{"compound": "tetragonal SrCuRhSb₂ (100) surface", "space_group": "P4/nmm, #129", "system": "9.1 Å thick layer", "method": "r2SCAN", "WF [eV]": 4.00}
{"compound": "rhombohedral MnPdS₂ (101̄0) surface", "space_group": "R3̄m, #166", "system": "4.5 Å thick layer", "method": "vdW-DF-C09", "WF [eV]": 5.04}
{"compound": "tetragonal Co₃PdNi₂ (110) surface", "space_group": "P4/mmm, #123", "system": "3.5 Å thick layer", "method": "PBEsol", "WF [eV]": 4.92}
{"compound": "hexagonal MgNi (101̄0) surface", "space_group": "P6₃/mmc, #194", "system": "8.6 Å thick layer", "method": "r2SCAN", "WF [eV]": 3.91}
{"compound": "hexagonal RhAl₃ (0001) surface", "space_group": "P6₃/mmc, #194", "system": "11.6 Å thick layer", "method": "r²SCAN+rVV10", "WF [eV]": 4.03}
{"compound": "tetragonal LaRhSb₂ (100) surface", "space_group": "P4/nmm, #129", "system": "13.1 Å thick layer", "method": "r2SCAN", "WF [eV]": 3.67}
{"compound": "tetragonal CdIn₂GeAs₄ (100) surface", "space_group": "I4̄2m, #121", "system": "15.1 Å thick layer", "method": "PBEsol+D3", "WF [eV]": 3.83}
{"compound": "Ti2GeSi3", "space_group": "Pmm2", "system": "(110) surface, 9.0 Å film", "method": "optPBE-vdW", "WF [eV]": 4.12}
{"compound": "RuIr3Co", "space_group": "C2/m", "system": "(100) surface, 9.7 Å film", "method": "vdW-DF2", "WF [eV]": 4.92}
{"compound": "Hf₂Ti₂Se₇Te", "system": "neutral V(Se) (site 7 of 7) in a sheet, periodic cell with 36 atoms", "method": "r2SCAN", "WF [eV]": 5.06}
{"compound": "rhombohedral BaPdZnAl (112̄0) surface", "space_group": "R3m, #160", "system": "4.4 Å thick layer", "method": "WC", "WF [eV]": 3.11}
{"compound": "tetragonal LaScTiIr₂ (100) surface", "space_group": "I4̄m2, #119", "system": "8.5 Å thick layer", "method": "r²SCAN+D3(BJ)-ATM", "WF [eV]": 3.25}
{"compound": "tetragonal Ni₅Cu (101) surface", "space_group": "P4/mmm, #123", "system": "4.8 Å thick layer", "method": "PBEsol+SOC", "WF [eV]": 4.84}
{"compound": "TaAsTe", "space_group": "Immm", "system": "(100) surface, 3.6 Å film", "method": "r2SCAN", "WF [eV]": 4.19}
{"compound": "rhombohedral Sc₄Zn₃Si (101̄0) surface", "space_group": "R3̄m, #166", "system": "4.0 Å thick layer", "method": "r²SCAN+D3(BJ)", "WF [eV]": 3.49}
{"compound": "hexagonal Mg₆AuBi₂ (101̄0) surface", "space_group": "P6̄2m, #189", "system": "6.6 Å thick layer", "method": "SCAN+rVV10", "WF [eV]": 4.07}